Computed values

## NaAsF6, (001) slab, about 8 Å thick (on the ordered crystal's own axes), with Cl for the outermost F
HSE06 hybrid DFT results
EA: 3.91 eV

## rutile GeO2 (space group P42/mnm), (100) surface, 13.3 Å film
DFT (PBEsol) results
EA: 6.32 eV

## Bi4SSe3Te2 (space group C2/m), 2D slab, 2 layers
PBE+D4 results
EA: 4.65 eV

## (11-20)-oriented MgCdTe2 surface (space group P3m1), 4.6 Å film
DFT-LDA results
EA: 3.53 eV

## Sn2Pt2S4Te3Se, 2D slab
LAK results
remark: doubtful
EA: 4.62 eV

## (11-20)-oriented InBNP surface (space group P3m1), 8.4 Å film
HSE03 results
EA: 4.15 eV

## CdI2-type SnSe2, 2D slab, 2 layers
PBEsol+D3(BJ) results
EA: 5.34 eV
experiment: SnSe2 (P-3m1): electron affinity = 5.18 eV (n-type)

## (11-20)-oriented Sc2OSeTe surface (space group R3m), 3.7 Å film
DFT (PBE) results
EA: 4.14 eV

## Sn4Se5S3, sheet
DFT-LDA results
EA: 5.56 eV

## LaBiO2I2, As_Bi defect in a sheet, 1 in 4
DFT (PBEsol) results
remark: doubtful
EA: 4.42 eV

## stishovite (SiO2), (110) facet, 11.9 Å film
r2SCAN meta-GGA results
EA: 3.54 eV
experiment: SiO2 (amorphous): electron affinity = 0.9 eV (298 K)

## CdI2-type PtSe2, 2D slab, 1 layer
DFT (PBE) results
EA: 4.29 eV

## GeSb2SeTe3 (space group R3m), 2D slab, 1 layer
r2SCAN+rVV10 results
remark: doubtful
EA: 4.23 eV

## PtS2 (space group P-3m1), 2D slab, 1 layer
HSE03 results
EA: 4.43 eV

## InGaAs2 (space group P3m1), (11-20) surface, 8.3 Å film
BLYP results
EA: 3.52 eV

## GaSe, As_Se defect in a sheet, 5.56% As
DFT (PBE) results
EA: 5.44 eV